Mg₃Rh₅ [Im3̄m, #229] by PBEsol, Reuss's bound at 300 K -> bulk modulus in the Reuss approximation at 300 K calculated with the PBEsol functional 154.1 GPa